Simulation summary

AgNiCoO4 in Pna21, temperature: 300 by Boltzmann equation in the hybrid HSE06 → direction-averaged lattice thermal conductivity κ_lat at 300 K from the HSE06 phonon BTE 36.59 W/mK, lattice thermal conductivity along the least conductive direction at 300 K (BTE, HSE06) 8.23 W/mK, ratio of maximum to minimum directional lattice thermal conductivity at 300 K from the Boltzmann transport equation with HSE06 6.34, mode-averaged relative phonon linewidth ⟨Γ/ω⟩ (HSE06 + BTE, 300 K) 1.41 %, off-diagonal share of the lattice thermal conductivity at 300 K in an HSE06 BTE calculation 1.04 %
Ca₃V₂O₈ in #14, temperature: 300 by Boltzmann equation in the hybrid HSE06 → direction-averaged lattice thermal conductivity κ_lat at 300 K from the HSE06 phonon BTE 1.95 W/mK, lattice thermal conductivity along the least conductive direction at 300 K (BTE, HSE06) 1.59 W/mK, ratio of maximum to minimum directional lattice thermal conductivity at 300 K from the Boltzmann transport equation with HSE06 1.48, mode-averaged relative phonon linewidth ⟨Γ/ω⟩ (HSE06 + BTE, 300 K) 3.04 %, off-diagonal share of the lattice thermal conductivity at 300 K in an HSE06 BTE calculation 18.93 %; vs expt.: Ca3V2O8 (R3c): thermal conductivity = 0.014 W/(cm K), or 1.4 W/(m K) (single crystal)
Lu₂CrTh₃O₁₂ in #67, temperature: 300 by Boltzmann equation in the hybrid HSE06 → direction-averaged lattice thermal conductivity κ_lat at 300 K from the HSE06 phonon BTE 5.84 W/mK, lattice thermal conductivity along the least conductive direction at 300 K (BTE, HSE06) 2.61 W/mK, ratio of maximum to minimum directional lattice thermal conductivity at 300 K from the Boltzmann transport equation with HSE06 2.94, mode-averaged relative phonon linewidth ⟨Γ/ω⟩ (HSE06 + BTE, 300 K) 2.59 %, off-diagonal share of the lattice thermal conductivity at 300 K in an HSE06 BTE calculation 12.20 %
Sn₄GeSi₃ in #215, temperature: 300 by Boltzmann equation in the hybrid HSE06 → direction-averaged lattice thermal conductivity κ_lat at 300 K from the HSE06 phonon BTE 69.32 W/mK, lattice thermal conductivity along the least conductive direction at 300 K (BTE, HSE06) 69.32 W/mK, ratio of maximum to minimum directional lattice thermal conductivity at 300 K from the Boltzmann transport equation with HSE06 1.00, mean relative phonon linewidth at 300 K (HSE06) 0.3 %, off-diagonal share of the lattice thermal conductivity at 300 K in an HSE06 BTE calculation 0.27 %
SnGe₂O₆ in #136, temperature: 300, grain: 20 by Boltzmann equation in the hybrid HSE06 → direction-averaged lattice thermal conductivity κ_lat at 300 K from the HSE06 phonon BTE 24.61 W/mK, lattice thermal conductivity along the least conductive direction at 300 K (BTE, HSE06) 22.68 W/mK, ratio of maximum to minimum directional lattice thermal conductivity at 300 K from the Boltzmann transport equation with HSE06 1.25, mode-averaged relative phonon linewidth ⟨Γ/ω⟩ (HSE06 + BTE, 300 K) 1.01 %, off-diagonal share of the lattice thermal conductivity at 300 K in an HSE06 BTE calculation 2.03 %, isotropically averaged κ_ph for 20 nm grains at 300 K at the HSE06 level 8 W/mK
chalcopyrite CuInSe₂, temperature: 300 by Boltzmann equation in the hybrid HSE06 → direction-averaged lattice thermal conductivity κ_lat at 300 K from the HSE06 phonon BTE 6.75 W/mK, lattice thermal conductivity along the least conductive direction at 300 K (BTE, HSE06) 6.52 W/mK, ratio of maximum to minimum directional lattice thermal conductivity at 300 K from the Boltzmann transport equation with HSE06 1.11, mean relative phonon linewidth at 300 K (HSE06) 3.1 %, off-diagonal share of the lattice thermal conductivity at 300 K in an HSE06 BTE calculation 1.87 %; vs expt.: thermal conductivity = 3.7 W/(m K) (chalcopyrite, 300 K)
Ag₂GeO₃ in #19, temperature: 300 by Boltzmann equation in the hybrid HSE06 → direction-averaged lattice thermal conductivity κ_lat at 300 K from the HSE06 phonon BTE 1.17 W/mK, lattice thermal conductivity along the least conductive direction at 300 K (BTE, HSE06) 0.89 W/mK, ratio of maximum to minimum directional lattice thermal conductivity at 300 K from the Boltzmann transport equation with HSE06 1.58, mode-averaged relative phonon linewidth ⟨Γ/ω⟩ (HSE06 + BTE, 300 K) 4.88 %, off-diagonal share of the lattice thermal conductivity at 300 K in an HSE06 BTE calculation 31.96 %
HgGa₂SiP₄ in #121, temperature: 300, grain: 50 by Boltzmann equation in the hybrid HSE06 → direction-averaged lattice thermal conductivity κ_lat at 300 K from the HSE06 phonon BTE 14.72 W/mK, lattice thermal conductivity along the least conductive direction at 300 K (BTE, HSE06) 13.01 W/mK, ratio of maximum to minimum directional lattice thermal conductivity at 300 K from the Boltzmann transport equation with HSE06 1.20, mode-averaged relative phonon linewidth ⟨Γ/ω⟩ (HSE06 + BTE, 300 K) 0.58 %, off-diagonal share of the lattice thermal conductivity at 300 K in an HSE06 BTE calculation 0.41 %, isotropically averaged κ_ph for 50 nm grains at 300 K at the HSE06 level 4 W/mK
FeCrO₃ in #161, temperature: 300 by Boltzmann equation in the hybrid HSE06 (remark: without scattering by spins) → direction-averaged lattice thermal conductivity κ_lat at 300 K from the HSE06 phonon BTE 20.50 W/mK, lattice thermal conductivity along the least conductive direction at 300 K (BTE, HSE06) 19.85 W/mK, ratio of maximum to minimum directional lattice thermal conductivity at 300 K from the Boltzmann transport equation with HSE06 1.10
WBSe₃ in #160, temperature: 300 by Boltzmann equation in the hybrid HSE06+D3 → direction-averaged lattice thermal conductivity κ_lat at 300 K from the HSE06 phonon BTE 59.30 W/mK, mode-averaged relative phonon linewidth ⟨Γ/ω⟩ (HSE06 + BTE, 300 K) 0.15 %, off-diagonal share of the lattice thermal conductivity at 300 K in an HSE06 BTE calculation 0.14 %
GaCrVO4Cl in C2/m, temperature: 300 by Boltzmann equation in the hybrid HSE06 (remark: without scattering by spins) → direction-averaged lattice thermal conductivity κ_lat at 300 K from the HSE06 phonon BTE 17.03 W/mK, lowest principal lattice thermal conductivity κ_lat at T = 300 K with the HSE06 hybrid functional 5.82 W/mK, maximum-to-minimum directional phonon thermal conductivity ratio at 300 K from HSE06 5.9
Ba₃SrGa₄Al₂O₁₂Te in #8, temperature: 300 by Boltzmann equation in the hybrid HSE06 → direction-averaged lattice thermal conductivity κ_lat at 300 K from the HSE06 phonon BTE 1.18 W/mK, lattice thermal conductivity along the least conductive direction at 300 K (BTE, HSE06) 1.10 W/mK, ratio of maximum to minimum directional lattice thermal conductivity at 300 K from the Boltzmann transport equation with HSE06 1.16, mean relative phonon linewidth at 300 K (HSE06) 4.4 %, off-diagonal share of the lattice thermal conductivity at 300 K in an HSE06 BTE calculation 29.39 %